Computed values

Q: What does r²SCAN give for a Hg dopant on a Ga site in InGaZnO4 [P2/m] (with its cations ordered, in its lowest form at each charge) (remark: not checked against measurements)?
A: The transition level above valence band (0/-1) is 0.57 eV, the pressure coefficient of the transition level's height above the valence band (0/-1) is 4 meV/GPa and the pressure coefficient of the transition level's depth below the conduction band (0/-1) is 16 meV/GPa.

Q: What does r²SCAN give for oxygen interstitial (O_i) in a-In-Ga-Zn-O with In:Ga:Zn = 3:1:1 (at a site where it rests at charge 0 as a peroxide ion, with O bonded to In at 2.16 Å, In at 2.19 Å, and O bonded to In at 2.16 Å, In at 2.19 Å, Zn at 2.48 Å) (remark: a learned potential made the glass; not checked against measurements, and a related check on crystals missed; one site in one model)?
A: The transition level above valence band (0/-2) is 0.48 eV.

Q: What does r²SCAN with HSE06 band edges give for a Ti dopant on an Al site in ScAl7N8 [Cm] (an ordered alloy, on the 2a site with 4 N neighbours at a mean 1.91 Å) (remark: less sure for a partly filled d or f shell; the host's gap may be too narrow; this method missed its lab check)?
A: The transition level above valence band (+1/0) is 3.76 eV, the transition level below conduction band (+1/0) is 1.58 eV, the transition level above valence band (0/-1) is 4.72 eV and the transition level below conduction band (0/-1) is 0.63 eV.

Task: estimate the r²SCAN+rVV10 result for 1T-SnSe2 (monolayer, free-standing), defect: O adatom (remark: the same atoms are lower as another defect; such values missed their lab check).
Answer: transition level above valence band (+2/0) -0.25 eV, transition level below conduction band (+2/0) 1.35 eV and transition level relative to the vacuum level (+2/0) -6.58 eV

Q: What does DD-RSH-CAM + a hydrogenic model with r²SCAN's band mass give for an interstitial K atom in alpha-SnO [P4/nmm] (remark: an unsure finite-size correction; a lower state may be missing; the host's gap may be too wide; this method missed its lab check)?
A: The transition level above valence band (+1/0) is 0.49 eV and the transition level below conduction band (+1/0) is 0.01 eV.

Task: estimate the DD-RSH-CAM result for Nb on Al's site in zinc-blende AlAs [F-43m] (remark: less sure for a partly filled d or f shell; a charge may not be stable).
Answer: transition level above valence band (+2/+1) 0.16 eV and transition level below conduction band (+2/+1) 2.07 eV

Q: What does r²SCAN give for W on Hf's site next to a vacancy of Zr in HfZrO4 [Pc] (an ordered alloy, in its lowest form at each charge) (remark: not checked against measurements)?
A: The transition level above valence band (-2/-3) is 2.96 eV, the pressure coefficient of the transition level's height above the valence band (-2/-3) is -1 meV/GPa and the pressure coefficient of the transition level's depth below the conduction band (-2/-3) is 14 meV/GPa.

Q: What does r²SCAN give for a F dopant on a C site in 3C-SiC (in its lowest form at each charge) (remark: not checked against measurements)?
A: The transition level above valence band (+2/+1) is 0.84 eV, the pressure coefficient of the transition level's height above the valence band (+2/+1) is -4 meV/GPa and the pressure coefficient of the transition level's depth below the conduction band (+2/+1) is 2 meV/GPa.

Task: estimate the HSE result for substitutional defect C_Sn in an unsupported 1T-SnS2 sheet one monolayer thick (remark: a charge is only barely stable; such values missed their lab check).
Answer: transition level above valence band (0/-1) 2.52 eV, transition level below conduction band (0/-1) 0.00 eV, transition level relative to the vacuum level (0/-1) -4.92 eV, transition level above valence band (-1/-2) 3.00 eV, transition level below conduction band (-1/-2) -0.48 eV and transition level relative to the vacuum level (-1/-2) -4.44 eV

Q: What does dielectric-dependent range-separated hybrid r²SCAN give for Ti on Mo's site beside an adatom of H in free-standing monolayer 2H-MoS2 (remark: the same atoms are lower as another defect; such values missed their lab check)?
A: The transition level above valence band (+1/0) is 0.29 eV, the transition level below conduction band (+1/0) is 2.46 eV, the transition level relative to the vacuum level (+1/0) is -6.37 eV, the transition level above valence band (0/-1) is 1.20 eV, the transition level below conduction band (0/-1) is 1.56 eV and the transition level relative to the vacuum level (0/-1) is -5.46 eV.

Task: estimate the G0W0 from r²SCAN + r²SCAN relaxation energies result for a Zn dopant on a Ce site in ceria (CeO2) [Fm-3m] (remark: r2SCAN misplaces the host's 4f levels; a charge may not be stable; the host's gap may be too narrow; the carriers probably lie mostly on the host's atoms; not converged with the cell's size; not checked against measurements).
Answer: transition level above valence band (+3/+2) 0.65 eV

Task: estimate the HSE result for a Sb dopant on a Ti site in tetragonal BaTiO3 (remark: the perfect host is probably unstable at 0 K; a charge may not be stable; the host's gap is unsure; this method missed its lab check).
Answer: transition level above valence band (+1/0) 3.14 eV, transition level below conduction band (+1/0) 0.23 eV, transition level above valence band (0/-1) 3.28 eV and transition level below conduction band (0/-1) 0.09 eV

Task: estimate the HSE result for Mo-site Nb in free-standing 2H-MoTe2 single layer (remark: depends on the cell's size; such values missed their lab check).
Answer: transition level above valence band (+1/0) -0.19 eV, transition level below conduction band (+1/0) 1.76 eV and transition level relative to the vacuum level (+1/0) -5.40 eV

Q: What does DD-PBE0 on r²SCAN geometries give for an extra Ga atom in hydrogenated amorphous silicon nitride (SiN:H) with 20% H (mean over cells' lowest sites) (remark: not checked against measurements; the glass is a bond-switching model; the guest binds to a flaw of the glass in some cells)?
A: The transition level above valence band (+3/+1) is 1.49 eV and the transition level above valence band (+1/0) is 3.73 eV.

Q: What does rev-vdW-DF2 give for Ir on W's site in free-standing monolayer 2H-WS2 (remark: such values missed their lab check)?
A: The transition level above valence band (+2/+1) is -0.52 eV, the transition level below conduction band (+2/+1) is 2.38 eV, the transition level relative to the vacuum level (+2/+1) is -6.45 eV, the transition level above valence band (+1/0) is 0.53 eV, the transition level below conduction band (+1/0) is 1.33 eV and the transition level relative to the vacuum level (+1/0) is -5.40 eV.

Task: estimate the DD-r²SCAN result for an interstitial Au atom in monoclinic HfO2 (in its lowest form at each charge) (remark: not checked against measurements).
Answer: transition level above valence band (+3/+1) 2.55 eV, pressure coefficient of the transition level's height above the valence band (+3/+1) -6 meV/GPa and pressure coefficient of the transition level's depth below the conduction band (+3/+1) 13 meV/GPa

Q: What does HSE give for a Ru dopant on an Al site in zinc-blende AlSb (remark: spin-orbit coupling matters here, and is left out; less sure for a partly filled d or f shell; a charge may not be stable)?
A: The transition level above valence band (0/-1) is 1.08 eV, the transition level below conduction band (0/-1) is 0.68 eV, the transition level above valence band (-1/-2) is 1.17 eV and the transition level below conduction band (-1/-2) is 0.59 eV.

Q: What does r²SCAN with HSE06 band edges give for N on Ge's site in GeSi3 [P-4m2] (an ordered alloy) (remark: this method missed its lab check)?
A: The transition level above valence band (+1/0) is 0.24 eV and the transition level below conduction band (+1/0) is 0.69 eV.

Task: estimate the DD-RSH-CAM result for substitutional K in diamond cubic Si [Fd-3m].
Answer: transition level above valence band (+1/0) 0.48 eV and transition level below conduction band (+1/0) 0.60 eV
Experimentally, Si (Fd-3m) has a defect level below the conduction band of 0.26 eV (for K, donor) and a defect level below the conduction band of 0.77 eV (for K, donor).

Q: What does HSE give for interstitial Au in α-quartz SiO2 [P3221] (in its lowest form at each charge) (remark: not checked against measurements)?
A: The transition level above valence band (+2/+1) is 0.60 eV.

Q: What does r²SCAN with HSE06 band edges give for a C dopant on a La site in hexagonal La2O3 (remark: r2SCAN misplaces the host's 4f levels; the host's gap may be too narrow; this method missed its lab check)?
A: The transition level above valence band (+1/-1) is 3.91 eV and the transition level below conduction band (+1/-1) is 1.37 eV.

Q: What does HSE give for Ca on W's site in 2H-WSe2 [P63/mmc]?
A: The transition level above valence band (0/-1) is 0.25 eV, the transition level below conduction band (0/-1) is 1.27 eV, the transition level above valence band (-1/-2) is 1.09 eV and the transition level below conduction band (-1/-2) is 0.42 eV.

Task: estimate the r²SCAN+rVV10 with HSE06 band edges result for Ru on Ge's site in alpha-GeSe [Pnma] (remark: less sure for a partly filled d or f shell; a charge may not be stable).
Answer: transition level above valence band (0/-1) 0.89 eV, transition level below conduction band (0/-1) 0.46 eV, transition level above valence band (-1/-2) 1.01 eV and transition level below conduction band (-1/-2) 0.35 eV

Task: estimate the DD-RSH-CAM result for a N dopant on an O site in anatase TiO2 [I41/amd] (remark: an unsure finite-size correction; this method missed its lab check).
Answer: transition level above valence band (+5/+2) 2.57 eV and transition level below conduction band (+5/+2) 2.09 eV

Q: What does r²SCAN give for an added magnesium atom in sp²-hybridized amorphous BN (mean over cells' lowest sites) (remark: not checked against measurements; the glass is a bond-switching model; a charge between them is left out, as it didn't stay on the guest)?
A: The transition level above valence band (+2/0) is 0.49 eV.

Task: estimate the dielectric-dependent range-separated hybrid r²SCAN result for S_Ge in free-standing puckered monolayer GeS (remark: the same atoms are lower as another defect; one charge is never the lowest in HSE06 (negative U); such values missed their lab check).
Answer: transition level above valence band (0/-1) 2.24 eV, transition level below conduction band (0/-1) 1.22 eV and transition level relative to the vacuum level (0/-1) -3.91 eV

Q: What does r²SCAN give for a N monovacancy complexed with a Mg dopant on a Si site in beta-Si3N4 (in its lowest form at each charge) (remark: not checked against measurements)?
A: The transition level above valence band (-1/-2) is 3.68 eV, the pressure coefficient of the transition level's height above the valence band (-1/-2) is 25 meV/GPa and the pressure coefficient of the transition level's depth below the conduction band (-1/-2) is -10 meV/GPa.

Q: What does r²SCAN with HSE06 band edges give for an interstitial P atom in HfSiO4 [I41/amd] (remark: a lower state may be missing; the host's gap may be too narrow)?
A: The transition level above valence band (+1/-1) is 4.26 eV, the transition level below conduction band (+1/-1) is 2.99 eV, the transition level above valence band (-1/-3) is 5.18 eV and the transition level below conduction band (-1/-3) is 2.07 eV.

Task: estimate the HISS result for a P dopant on a Ga site in zinc-blende GaAs (net spin 0 μB at charge +2 and 1 μB at charge +1) (remark: this method missed its lab check).
Answer: transition level above valence band (+2/+1) 0.94 eV and transition level below conduction band (+2/+1) 0.78 eV

Task: estimate the HSE result for interstitial Fe in zinc-blende InSb [F-43m] (remark: an unsure finite-size correction; a lower state may be missing; spin-orbit coupling matters here, and is left out; less sure for a partly filled d or f shell; a charge may not be stable; this method missed its lab check).
Answer: transition level above valence band (+2/+1) 0.07 eV and transition level below conduction band (+2/+1) 0.29 eV

Task: estimate the r²SCAN result for interstitial O in amorphous In-Ga oxide (In:Ga = 1:2) (at a site where it rests at charge 0 as a peroxide ion, with O bonded to Ga at 1.97 Å, Ga at 1.99 Å, and O bonded to Ga at 2.13 Å, In at 2.23 Å) (remark: a learned potential made the glass; not checked against measurements, and a related check on crystals missed; one site in one model).
Answer: transition level above valence band (0/-2) 1.00 eV

Q: What does DD-RSH-CAM give for a Ta dopant on an Al site in α-AlF3 [R-3c] (remark: spin-orbit coupling matters here, and is left out; less sure for a partly filled d or f shell; the host's gap may be too wide)?
A: The transition level above valence band (-1/-2) is 13.43 eV and the transition level below conduction band (-1/-2) is 2.08 eV.